Calculated properties

1. acetone adsorbed on bare monoclinic HfO2(-111), coverage 0.76 per nm², intact: ωB97M-V//r²SCAN+rVV10 (remark: a bond of the surface opens) adsorption energy, negative when adsorption is favourable -1.71 eV
2. amorphous InGaZnO4, O atom (bonded to 1 In, 1 Ga and 2 Zn; 3.23 Å from the defect) at an O vacancy (charge 0; the missing O was bonded to 1 In and 2 Zn; nearest metals Zn at 1.9 Å, In at 1.9 Å, Zn at 2.3 Å, Ga at 2.8 Å and Ga at 3.0 Å): DFT (r2SCAN) (remark: such values missed their lab check; a learned potential made the glass) C_Q(¹⁷O) 3.80 MHz, quadrupolar asymmetry 0.33
3. (2×1) Si(100) with H on every dimer atom, one each, etch step (*Si)SiH3 + H(g) → *Si• + SiH4(g) (H• breaking the last Si-Si back bond; once the site has reacted with 2 H2), 1.18 nm² cell: rev-vdW-DF2//r²SCAN+rVV10 (remark: r2SCAN+rVV10 missed its lab check on barriers; no saddle was found; semilocal DFT tends to lower or remove radicals' barriers) highest overall barrier between any state and a later state, with the desorption step counted 0.26 eV
4. H_i defect in amorphous In-Zn oxide, cation ratio In:Zn = 5:1, charge +1, as a hydroxyl whose O is bonded to Zn at 2.04 Å, In at 2.25 Å, In at 2.37 Å, with the next O 2.11 Å from H: DFT (r2SCAN) (remark: a learned potential made the glass; this method's wavenumbers just missed their lab check) ω(O-H), harmonic stretch 3663 cm^-1, length of the O–H bond 0.969 Å, QB(H) 0.55 e
5. clean Si0.5Ge0.5(001) 2x1, reaction SiH3CH3(g) → SiH2CH3* + H* (dissociative adsorption) at the two atoms of one dimer (bare Si and bare Si), 2.46 nm² cell: r²SCAN+rVV10 (remark: this method missed its lab check on barriers; one random arrangement of the alloy) barrier height referenced to the adsorbed state 0.25 eV, transition-state energy relative to the separated reactants -0.26 eV, reverse reaction barrier 2.01 eV, maximum uphill energy along the reaction pathway, from any state to any later one 0.25 eV
6. SiO2/4H-SiC(11-20) system with nitrogen incorporation, Si atom (bonded to 1 O at 1.63 Å, 2 C at 1.78 to 1.91 Å and 1 N at 1.79 Å; 1.8 Å from the defect's centre; 0.8 Å into the 4H-SiC from the interface) at a C dangling bond (backed by three Si) (charge -1; 0.7 Å into the 4H-SiC from the interface) in a stack: PBEsol ΔSCF on HSE06 geometries (remark: atoms' shifts narrowly missed their lab check; one small model of the interface; the frozen core made Si's shifts 12% too large in test molecules) Si 2p core-level shift relative to the mean binding energy inside defect-free 4H-SiC -0.19 eV, initial-state term of the Si 2p XPS chemical shift, measured from the mean peak position within the 4H-SiC of the defect-free model -0.58 eV, screening contribution to the Si 2p binding-energy shift, referenced to the average peak position inside the 4H-SiC without the defect 0.39 eV
7. TiN in Fm-3m, in compression along [100], other stresses relaxed: RPBE true stress in compression at 12% strain 120.1 GPa
8. Zn and Hf co-doped wurtzite GaN (4.17% and 4.17% of cation sites, respectively), stress-free, one quasi-random Ga44Zn2Hf2N48 cell: DFT (PBEsol) (remark: not checked against measurements) lattice parameter a 3.201 Å, lattice constant c 5.198 Å
9. gas-phase reaction CH3N(CH3)CHCH2 → HN(CH3)2 + C2H2: PBE0-D3(BJ) (remark: not checked against measurements) reaction enthalpy at 298 K 191.4 kJ/mol, reaction entropy at 298 K and 1 bar 146 J/(mol K)
10. TS2 for Si–O bond cleavage in Si(OH)2F-OSi(OH)3 (SiO2 cluster model) by aqueous OH⁻, 1 further explicit water, etchant at 1 mol/L, associative path; at this point: Si-O breaks: ωB97M-V/SMD//B3LYP-D4 WBI of the Si–O bond to the leaving group 0.22, IAO partial charge of the central Si 1.94 e, net atomic charge of the leaving O from IAO population analysis -1.07 e
11. gas-phase reaction MoF6 + Si(CH3)(OSiH3)3 → Mo(CH3)F5 + SiF(OSiH3)3, second reactant: a molecular model of a methyl; surface modeled: a low-k organosilicate: transition-state theory with Eckart tunneling on r²SCAN-D4//ωB97X-D3(BJ) (remark: not checked against measurements) log10 of the bimolecular rate constant in cm³/(molecule·s) at 100 °C (high-pressure limit) -43.5, log10 of the bimolecular rate constant in cm³/(molecule·s) at 200 °C (high-pressure limit) -37.7, log10 of the bimolecular rate constant in cm³/(molecule·s) at 300 °C (high-pressure limit) -33.9, log10 of the bimolecular rate constant in cm³/(molecule·s) at 400 °C (high-pressure limit) -31.2
12. gaseous GeCl3(Me-amd)⁻, doublet, anion of: trichloro(N,N'-dimethylacetamidinato)germane: ωB97X-D3(BJ) shortest Ge–Cl bond length (central atom to ligand) 2.301 Å, longest centre–ligand distance r_max(Ge–Cl) 2.392 Å, shortest Ge–N bond length (central atom to ligand) 1.929 Å, longest centre–ligand distance r_max(Ge–N) 2.304 Å, Cl-Ge-Cl bond angle (min.) 97 deg, largest Cl–Ge–Cl bond angle 161 deg
13. aqueous [Ca(HO2)(OH)(H2O)5], distorted pentagonal bipyramidal, singlet, ligand bound by 1 OH, protonated at coordinated O; ligand, in any protonation state: peroxide: B3LYP-D4/C-PCM with no outer waters highest normal-mode frequency (harmonic) 3852 cm^-1
14. an O vacancy in amorphous In-Ga-Zn oxide (In:Ga:Zn = 1:1:4), 156-atom sample no. 5: DD-PBE0 + transition-state theory with r²SCAN prefactors (remark: a learned potential made the glass; not checked against measurements; the highest saddle's energy is only estimated; corrected for the glass's own relaxation) log10 of the effective defect diffusivity in cm²/s at 100 °C, Fermi level at the conduction band minimum, including trapping at charge 0 -27.1, log10 of the effective defect diffusivity in cm²/s at 200 °C, Fermi level at the conduction band minimum, including trapping at charge 0 -21.5, log10 of the effective defect diffusivity in cm²/s at 300 °C, Fermi level at the conduction band minimum, including trapping at charge 0 -17.9, log10 of the effective defect diffusivity in cm²/s at 400 °C, Fermi level at the conduction band minimum, including trapping at charge 0 -15.2
15. a-Al2O3 slab with 7.2 surface OH per nm², tricarbonyl(trimethylenemethane)ruthenium adsorbed on a full inhibitor layer of bis(dimethylamino)dimethylsilane (bound by SiMe2(NMe2)2 + H* → SiC4H12N* + C2H7N; 1.8 per nm²), 1.11 nm² cell: transition-state theory on optB88-vdW//r²SCAN+rVV10 (remark: not checked against measurements; one patch of a glass that a learned potential made; the slab has a lower form; with estimated vibrations) log10[k_des,mol (s⁻¹)] at 150 °C 10.3, log10[k_des,mol (s⁻¹)] at 250 °C 11.7, log10[k_des,mol (s⁻¹)] at 350 °C 12.6
16. reaction WCl5(OH2)(g) + e⁻ → WCl5⁻(g) + H2O⁺(g) + e⁻: r²SCAN-D4//ωB97X-D3(BJ) (remark: not checked against measurements) thermochemical threshold at 0 K 9.86 eV
17. the gas-phase dissociation CH2FCH2F⁺ → CH2FCHF + H⁺, parent molecule: 1,2-difluoroethane: ωB97M-V//ωB97X-D3(BJ) (remark: not checked against measurements) dissociation energy D_0 6.38 eV
18. Al-terminated γ-TiAl(110) surface with adsorbed Al(CH3CH(CH3)O)(CH3)2: r²SCAN+rVV10//rev-vdW-DF2 (remark: the same calculation in rev-vdW-DF2 missed its lab check on binding energies; the slab's lower magnetic state isn't used) harmonic ΔG_ads at 200 °C, 10 Pa -0.62 eV, harmonic ΔG_ads at 300 °C, 10 Pa -0.31 eV, harmonic ΔG_ads at 400 °C, 10 Pa 0.00 eV
19. gaseous NiI2, name: nickel diiodide: PBE0-D3(BJ)//ωB97X-D3(BJ) (remark: not checked against measurements) vertical ionization energy 9.29 eV, EA_ad 3.19 eV
20. solid Zr(C16H34N2O2)2 (C16H34N2O2 has SMILES CN(CCN(C)CC([O-])C(C)(C)C)CC([O-])C(C)(C)C), molecular crystal, space group P-1, 2 formula units per primitive cell, an ordered model of a disordered crystal: PBE0-D4//rev-vdW-DF2 (remark: the same calculation in rev-vdW-DF2 missed its lab check on differences between like compounds) magnitude of the static lattice energy (vibrations neglected) 128.0 kJ/mol, subl. enthalpy (298 K, ΔE_static − 2RT approximation) 123.1 kJ/mol, ΔE_disp (D4 part of the static sublimation energy) 154.9 kJ/mol
21. gaseous Zn(SH), name: (sulfanyl)zinc: ωB97M-V//ωB97X-D3(BJ) energy of the relaxed cation relative to the cation at the neutral geometry -0.07 eV, anion relaxation energy (E_relaxed − E_neutral geometry) -0.17 eV
22. pseudomorphic Mo overlayer on Os(0001): rev-vdW-DF2 (remark: the same calculation in r2SCAN+rVV10 missed its lab check on wetting) formation energy per atom of monolayer 1 relative to the unstrained bulk metal (negative = wetting) 0.01 eV, differential formation energy per atom of monolayer 2 (reference: unstrained bulk metal) 0.32 eV, differential formation energy per atom of monolayer 3 (reference: unstrained bulk metal) 0.36 eV, first-monolayer wetting energy per unit area relative to the bulk metal (negative = wetting) 0.01 J/m², adsorption energy per atom of the first monolayer, free-atom reference (positive = exothermic) 6.75 eV, energy per film atom to move the first monolayer from on top of the substrate to just below its top layer -0.13 eV
23. superlattice of alternating (111) layers of rock-salt MgO and CaO, 1 and 1 cation planes in turn, stress-free, space group R-3m, pseudocubic axes a ≤ b ≤ c: PBEsol on r²SCAN+rVV10 geometries (remark: this method missed its lab check) clamped-ion permittivity ε∞,a 3.66, clamped-ion permittivity along the b axis 3.66, high-frequency dielectric constant along c 3.66
24. dipolar dissociation (DD) channel e⁻ + PO(OH)2 → [OH]⁻ + [PO(OH)]⁺ + e⁻ (gas phase): r²SCAN-D4//ωB97X-D3(BJ) (remark: not checked against measurements) thermochemical threshold at 0 K 11.63 eV